Ge2VO6 (P42/mnm) | r²SCAN+U | crystal density: 5.69 g/cm³ | energy relative to the most stable decomposition products: -5 meV per atom
Cd2SiS4 (I-42m) | r²SCAN+rVV10 | crystal density: 3.73 g/cm³ | energy relative to the most stable decomposition products: 7 meV per atom | atomization energy per atom: 3.61 eV per atom
CuAlCl4 (P-42c) | r²SCAN+rVV10 | crystal density: 2.75 g/cm³ | energy relative to the most stable decomposition products: 7 meV per atom | atomization energy per atom: 3.63 eV per atom
Sc4GeTe3 (Pm-3m) | r²SCAN+rVV10 | crystal density: 5.49 g/cm³ | energy relative to the most stable decomposition products: 87 meV per atom | atomization energy per atom: 4.77 eV per atom | density of states at the Fermi level: 0.42 per eV per atom